Computed values

r2SCAN gives Fe5Rh3 (Cmmm) a colour CIELAB (L*) of 79, a colour CIELAB (a*) of 1, a colour CIELAB (b*) of -3 and a colour CIELAB (C*) of 3. r2SCAN predicts that Ti2CrRu (P4/mmm) has a colour CIELAB (L*) of 79, a colour CIELAB (a*) of 3, a colour CIELAB (b*) of -1 and a colour CIELAB (C*) of 3. r2SCAN predicts that Mg3Pd5 (Cmmm) has a colour CIELAB (L*) of 83, a colour CIELAB (a*) of 0.00, a colour CIELAB (b*) of 5 and a colour CIELAB (C*) of 5. r2SCAN predicts that Zr6C5 (C2/c, No. 15) has a colour CIELAB (L*) of 72, a colour CIELAB (a*) of -1, a colour CIELAB (b*) of 0.00 and a colour CIELAB (C*) of 1. r2SCAN predicts that LiBaIn (I4/mmm) has a colour CIELAB (L*) of 80, a colour CIELAB (a*) of 3, a colour CIELAB (b*) of 12 and a colour CIELAB (C*) of 12. r2SCAN gives Zr2TiC2 (C2/m, No. 12) a colour CIELAB (L*) of 69, a colour CIELAB (a*) of 0.00, a colour CIELAB (b*) of -2 and a colour CIELAB (C*) of 2. r2SCAN gives ScCuSi2 (Cmcm) a colour CIELAB (L*) of 80, a colour CIELAB (a*) of -3, a colour CIELAB (b*) of 3 and a colour CIELAB (C*) of 4. r2SCAN predicts that Ca3Hg2 (P4/mbm, No. 127) has a colour CIELAB (L*) of 89, a colour CIELAB (a*) of 1, a colour CIELAB (b*) of 1 and a colour CIELAB (C*) of 1. r2SCAN predicts that ScAuGaAl (Pmmm) has a colour CIELAB (L*) of 80, a colour CIELAB (a*) of 1, a colour CIELAB (b*) of 0.00 and a colour CIELAB (C*) of 1. r2SCAN predicts that Mg15Sb (P-6m2, No. 187) has a colour CIELAB (L*) of 94, a colour CIELAB (a*) of 0.00, a colour CIELAB (b*) of 0.00 and a colour CIELAB (C*) of 0.00. r2SCAN gives Y2Sc3S4 (P-3m1) a colour CIELAB (L*) of 76, a colour CIELAB (a*) of 4, a colour CIELAB (b*) of 19 and a colour CIELAB (C*) of 20. r2SCAN gives LiCrAl6 (P4/mmm, No. 123) a colour CIELAB (L*) of 86, a colour CIELAB (a*) of -1, a colour CIELAB (b*) of 1 and a colour CIELAB (C*) of 1. r2SCAN gives ScRh2Ge2 (I4/mmm, No. 139) a colour CIELAB (L*) of 76, a colour CIELAB (a*) of 3, a colour CIELAB (b*) of 4 and a colour CIELAB (C*) of 5. r2SCAN predicts that CaIrAl4 (Pmma, No. 51) has a colour CIELAB (L*) of 80, a colour CIELAB (a*) of -2, a colour CIELAB (b*) of 0.00 and a colour CIELAB (C*) of 2. r2SCAN gives Cu2AuAlS4 (I-42m, No. 121) a colour CIELAB (L*) of 28, a colour CIELAB (a*) of 23, a colour CIELAB (b*) of -14 and a colour CIELAB (C*) of 27. r2SCAN predicts that CaCoGa6 (P4/mmm, No. 123) has a colour CIELAB (L*) of 80, a colour CIELAB (a*) of -2, a colour CIELAB (b*) of 2 and a colour CIELAB (C*) of 3. r2SCAN predicts that TaMnNiPt (Pmmm) has a colour CIELAB (L*) of 80, a colour CIELAB (a*) of -1, a colour CIELAB (b*) of -1 and a colour CIELAB (C*) of 2. r2SCAN predicts that Sc4MgAgIn2 (R-3m, No. 166) has a colour CIELAB (L*) of 77, a colour CIELAB (a*) of 0.00, a colour CIELAB (b*) of 4 and a colour CIELAB (C*) of 4. r2SCAN gives SrAgIn11 (C2/m, No. 12) a colour CIELAB (L*) of 93, a colour CIELAB (a*) of 0.00, a colour CIELAB (b*) of -1 and a colour CIELAB (C*) of 1. r2SCAN gives Fe2Ni9Al (P4/mmm, No. 123) a colour CIELAB (L*) of 86, a colour CIELAB (a*) of -1, a colour CIELAB (b*) of 4 and a colour CIELAB (C*) of 4. r2SCAN gives La2RhIrIn4 (Amm2, No. 38) a colour CIELAB (L*) of 76, a colour CIELAB (a*) of 0.00, a colour CIELAB (b*) of 0.00 and a colour CIELAB (C*) of 1. r2SCAN predicts that La3Cu4Ge2 (C2/m, No. 12) has a colour CIELAB (L*) of 73, a colour CIELAB (a*) of 4, a colour CIELAB (b*) of 5 and a colour CIELAB (C*) of 6. r2SCAN predicts that Mo4Zn5 (I4/mmm, No. 139) has a colour CIELAB (L*) of 77, a colour CIELAB (a*) of 2, a colour CIELAB (b*) of -2 and a colour CIELAB (C*) of 2. r2SCAN predicts that Na2PdAuIn4 (Amm2) has a colour CIELAB (L*) of 83, a colour CIELAB (a*) of 1, a colour CIELAB (b*) of 2 and a colour CIELAB (C*) of 2.